DFT results

compound, symmetry, system, method, remark, result
PdTa₄, I4/m, -, PBEsol, -, density of states N(E) averaged over approximately EF ± 0.2 eV 0.889 states/eV per atom; GH 67.25 GPa; Young's modulus (Voigt–Reuss–Hill average) 182.4 GPa; C11 296.7 GPa; C12 158.5 GPa; C13 178.7 GPa
Ga₄Zn₅Au, R3̄m, -, r2SCAN, -, density of states N(E) averaged over approximately EF ± 0.2 eV 0.287 states/eV per atom
TiVSi₄, F222, "+3% (001) biaxial strain, out-of-plane dimension fixed", PBEsol, -, density of states N(E) averaged over approximately EF ± 0.2 eV 0.350 states/eV per atom; ΔE vs. the undeformed cell 26.59 meV atom⁻¹; average in-plane stress (tensile positive) 10.00 GPa
Ir₂FeMo, P4/mmm, -2.4% [001] uniaxial strain, optB86b-vdW, -, density of states N(E) averaged over approximately EF ± 0.2 eV 0.805 states/eV per atom; mean carrier speed at the Fermi energy 3.887 10⁵ m/s; ΔE vs. the undeformed cell 10.49 meV atom⁻¹; longitudinal stress in uniaxial tension (+) or compression (−) -9.901 GPa
Mn₂UGe₂, I4/mmm, -, HLE17, doubtful, density of states N(E) averaged over approximately EF ± 0.2 eV 0.948 states/eV per atom; spin polarisation near the Fermi level -34.70 %; largest local spin magnetic moment μ_spin 3.555 μB
Ta₄C₃, R3̄m, in the unit cell of Hf₄C₃, mBEEF, -, density of states N(E) averaged over approximately EF ± 0.2 eV 0.282 states/eV per atom
AlMo₄GeC₂, P6̄m2, -, HSE06, -, density of states N(E) averaged over approximately EF ± 0.2 eV 0.408 states/eV per atom; GH 111.8 GPa; Young's modulus (Voigt–Reuss–Hill average) 287.0 GPa; C11 350.7 GPa; C12 120.8 GPa; C13 171.6 GPa
Mn₃TaHf₂, R3̄m, -, HSE03, -, density of states N(E) averaged over approximately EF ± 0.2 eV 0.712 states/eV per atom; spin polarisation near the Fermi level -15.78 %; largest local spin magnetic moment μ_spin 3.845 μB
La2FeAlO6, P4/mmm, -, PBEsol, -, density of states N(E) averaged over approximately EF ± 0.2 eV 0.322 states/eV per atom; spin polarisation near the Fermi level -79.01 %; largest local spin magnetic moment μ_spin 1.087 μB
PdCr₂Te₆, P3̄1m, +1% [112̄0] uniaxial strain, r²SCAN+rVV10, -, density of states N(E) averaged over approximately EF ± 0.2 eV 0.384 states/eV per atom; spin polarisation near the Fermi level 21.08 %; largest local spin magnetic moment μ_spin 3.109 μB; ΔE vs. the undeformed cell 0.296 meV atom⁻¹; longitudinal stress in uniaxial tension (+) or compression (−) 0.431 GPa
Ga₂AgPd, P4/mmm, -, mBEEF, -, density of states N(E) averaged over approximately EF ± 0.2 eV 0.260 states/eV per atom
CuCN2, P63/mmc, -, PBEsol, -, density of states N(E) averaged over approximately EF ± 0.2 eV 0.712 states/eV per atom
Cu₂GeS₃, Imm2, under 2.5 GPa, r²SCAN-L, -, density of states N(E) averaged over approximately EF ± 0.2 eV 0.064 states/eV per atom
TaVPt8, Cmmm, -, PBEsol, "doubtful: the k-mesh, or the interpolation on it, may be too coarse", density of states N(E) averaged over approximately EF ± 0.2 eV 1.124 states/eV per atom
GeScGaTe₄, -, atomically thin sheet, r2SCAN, -, density of states N(E) averaged over approximately EF ± 0.2 eV 0.373 states/eV per atom
Bi₄In₂Ba₃, C2/m, "+1.5% [001] uniaxial strain, lateral dimensions fixed", PBEsol, -, density of states N(E) averaged over approximately EF ± 0.2 eV 0.252 states/eV per atom; ΔE vs. the undeformed cell 0.819 meV atom⁻¹; longitudinal stress in uniaxial tension (+) or compression (−) 0.612 GPa